Calculated properties

monoclinic Hf4TiCN4 [Cm], neutral native C interstitial, supercell of 30 atoms by GGA-PBE -> density of states N(E) averaged over approximately EF ± 0.4 eV 0.281 states/eV per atom
trigonal CrCdSTe [P3m1], (11-20)-oriented surface, d_slab = 3.8 Å by GGA-PBE -> maximum site-projected spin moment 4.062 μB
monoclinic CoIrNi6Ge4Si4 [Pm] by DFT-LDA -> calculated energy band gap 0.0 eV
Hf2ZrS4Se2 [C2/m], neutral Zr interstitial, 27-atom cell, from the pure elements by PBE+D3(BJ) -> E_form -1.7 eV